DFT results

LDA+SOC predicts that diiron silicide (P-3m1) has a magnetic moment of 0.64 μB/atom. DFT-PBEsol predicts that FeCo4Ni2 (R3m) has a magnetic moment of 1.44 μB/atom. DFT-PBEsol predicts that Mn3Co5 (Pmm2) (+4.5% biaxial strain parallel to (001)) (remark: doubtful) has a magnetic moment of 0.39 μB/atom. PBEsol+SOC predicts that Co7Ni (Fm-3m) has a magnetic moment of 1.50 μB/atom.